DFT results

TaNb3WC5 in R3m; PBE; formation energy: -0.48 eV per atom